First-principles data

compound, symmetry, case, method, remark, calculated energy band gap [eV]
ordered Ga₀.₅Al₁.₅NAs, "Cm, #8", -, r2SCAN+D3(BJ), doubtful: so small a gap may close between the k-points, 0.03
half-Heusler ScRhTe, -, (001)-plane biaxial strain: +1.5%, HSE06, -, 0.89